Computed values

Compound & Symmetry & Case & Method & Remark & Surface energy [J/m²] & lab value \\
\hline
In3Al2GaP3As3 & Cm & (010) surface, 12.3 Å film & PET-OMAD-S (machine-learned potential) & - & 0.73 & - \\
TlCu2Se2 (1 0 0) surface & #139 & 3.8 Å thick film & DFT-PBE & doubtful: it includes the strain energy of another functional's geometry & 0.39 & - \\
ordered TaAs0.5P0.5 (1 0 0) surface & #44 & 10.1 Å thick film & PET-MAD-S 1.6 (machine-learned potential) & - & 2.54 & - \\
GeSi2N4 (0 1 0) surface & #11 & 5.9 Å thick film & CHGNet 0.3.0 (machine-learned potential) & - & 1.85 & - \\
wurtzite zinc sulfide (10-10) surface & - & 6.5 Å thick film & SevenNet-0 (machine-learned potential) & - & 0.41 & - \\
ZrTiVN3 & P3m1 & (11-20) surface, 7.6 Å film & DFT-PBEsol & - & 2.62 & - \\
B2 AgSc (1 1 0) surface & - & 12.0 Å thick film & revPBE & doubtful: it includes the strain energy of another functional's geometry & 1.04 & - \\
MoW2Si6 (1 1 0) surface & #139 & 9.1 Å thick film & DFT-r2SCAN & doubtful: it includes the strain energy of another functional's geometry & 2.36 & - \\
Cr2MoGe6 (0 0 1) surface & #21 & 13.4 Å thick film & SevenNet-0 (machine-learned potential) & - & 0.91 & - \\
IrTiO4 (0 1 0) surface & #65 & 6.5 Å thick film & DFT-PBEsol & - & 0.93 & - \\
hcp silver (0001) surface & - & 12.0 Å thick film & SCC-DFTB (tight binding) & - & 1.08 & Ag (Fm-3m): mean surface energy = 1.13 J/m² (solid-vapor interface) \\
manganese distannide (1 0 1) surface & #140 & 10.3 Å thick film & DFT (LDA) & doubtful: it includes the strain energy of another functional's geometry & 1.11 & - \\
ordered Sc0.5In0.5N (1 1 0) surface & #123 & 9.1 Å thick film & PET-OMAD-S (machine-learned potential) & - & 1.04 & - \\
ordered Mg0.5Zn0.5O (11-20) surface & #156 & 8.2 Å thick film & PBE+D3(BJ) & doubtful: it includes the strain energy of another functional's geometry & 1.39 & - \\
wurtzite boron phosphide (10-10) surface & - & 11.0 Å thick film & AM05 & doubtful: it includes the strain energy of another functional's geometry & 1.59 & - \\
TiNiSi2 & Pmn21 & (100) surface, 7.6 Å film & DFT-PBEsol & doubtful: it includes the strain energy of another functional's geometry & 1.66 & - \\